Calculated properties

## clean Ir(111), Hf atom (bonded to 4 I, and to 4 Ir of the surface) of intact adsorbed HfI4, at a coverage of 0.98/nm²
RPBE ΔSCF on r²SCAN+rVV10 geometries results
remark: its lab check passed, but had no case like this; partly dissociated, with a bond stretched by over 18%; its calibration, in a metal, may not carry over; at best metastable, as a reacted form is lower; less sure for a transition metal in a compound
EB(Hf 4f7/2) (EF = 0, calibrated to one experimental line): 15.36 eV